First-principles data

DD-PBE0 on HSE06 geometries gives Fe on Si's site in diamond cubic Si (Fd-3m) (charge 0, spin 2, about Cs symmetry, nucleus: Si with 3 Si at 2.34 to 2.35 Å and 1 Fe at 2.39 Å, 2.39 Å from the atom with the most spin) (remark: the isotropic part lacks core polarization) an isotropic ²⁹Si hyperfine parameter A_iso of -9.12 MHz and an anisotropic HF interaction constant b for ²⁹Si (defined by A∥ = a + 2b) of -4.19 MHz.